First-principles data

crystal, system, functional, remark, "z_max(molecules) − z_max(uncoated surface), excluding H atoms [Å]"
bare Ru(0001) surface, "ordered monolayer of the carboxylic acid C13H10O2 (R-COOH → RCOO* + ½ H2, R = biphenyl-4-yl), grafting density 4.54 molecules/nm², 2 per simulation cell", rev-vdW-DF2, this kind of calculation missed its lab check, 11.3